First-principles data

AlAuHf (F-43m, no. 216) by r²SCAN -> elastic constant (C11) 204 GPa, elastic constant (C12) 101 GPa, elastic constant (C44) 78.5 GPa
Ca3Cr2O8 (C2) by r2SCAN+U and HSE06 -> elastic constant (C44) 10.2 GPa, elastic constant (C55) 25.9 GPa, elastic constant (C66) 33.1 GPa, elastic constant (C15) 2.2 GPa, elastic constant (C25) 1.2 GPa, elastic constant (C35) 11.8 GPa
Ga2Ba2SiO7 (P21, no. 4) by r²SCAN -> elastic constant (C46) -0.8 GPa
Sn2HgMgP4 (I-4, no. 82) by r2SCAN+rVV10 and r2SCAN -> elastic constant (C11) 92.2 GPa, elastic constant (C12) 53.9 GPa, elastic constant (C13) 54.3 GPa, elastic constant (C33) 90.6 GPa, elastic constant (C44) 41.2 GPa, elastic constant (C66) 41.0 GPa
BaCu2SnS4 (P3121) by r²SCAN -> elastic constant (C11) 94.8 GPa, elastic constant (C12) 38.8 GPa, elastic constant (C13) 42.1 GPa, elastic constant (C33) 96.9 GPa, elastic constant (C44) 28.3 GPa, elastic constant (C14) -0.7 GPa
Y13Lu3O24 (C2, no. 5) by r²SCAN -> elastic constant (C44) 77.1 GPa, elastic constant (C55) 56.5 GPa, elastic constant (C66) 75.3 GPa, elastic constant (C15) 0.2 GPa, elastic constant (C25) 0.0 GPa, elastic constant (C35) 0.3 GPa
V6Sr8O19 (C2, no. 5) by r2SCAN+U and HSE06 -> elastic constant (C46) -2.3 GPa
Ni5Ca6O15 (P21, no. 4) by r2SCAN+U and HSE06 -> elastic constant (C46) 4.4 GPa
PbBaNa2O4 (I-42m, no. 121) by r²SCAN -> elastic constant (C11) 137 GPa, elastic constant (C12) 44.0 GPa, elastic constant (C13) 41.5 GPa, elastic constant (C33) 59.5 GPa, elastic constant (C44) 19.4 GPa, elastic constant (C66) 0.5 GPa
Cu3Cs4F10 (C2, no. 5) by r2SCAN and HSE06 -> elastic constant (C44) 13.2 GPa, elastic constant (C55) 18.1 GPa, elastic constant (C66) 12.1 GPa, elastic constant (C15) 0.7 GPa, elastic constant (C25) 2.5 GPa, elastic constant (C35) 7.5 GPa
NbP2S8 (P-4n2, no. 118) by r²SCAN -> elastic constant (C11) 49.7 GPa, elastic constant (C12) 13.8 GPa, elastic constant (C13) 8.7 GPa, elastic constant (C33) 11.4 GPa, elastic constant (C44) 3.6 GPa, elastic constant (C66) 12.1 GPa
CdMg4Se5 (P3m1, no. 156) by r2SCAN+rVV10 and r2SCAN -> elastic constant (C11) 74.4 GPa, elastic constant (C12) 43.5 GPa, elastic constant (C13) 36.9 GPa, elastic constant (C33) 78.2 GPa, elastic constant (C44) 14.5 GPa, elastic constant (C14) -0.1 GPa